Computed values

compound	space group	theory	cell volume per atom [Å³/atom]
Li4EuTe3	R-3m	PBE	26.2
CsFeMgS3	Ama2, No. 40	r2SCAN+rVV10	27.1
BeO5SrY2	I4/mcm, No. 140	r²SCAN	11.7
Ag2MnTe3	Imm2, No. 44	r²SCAN	30.8
MgCrN2	I-42d	PBE	11.8
Br6NaSb	R-3, No. 148	r²SCAN	32.3
INNb	P4/nmm, No. 129	r2SCAN+D4	25.5
H6NaRh2	Fm-3m, No. 225	r²SCAN	8.8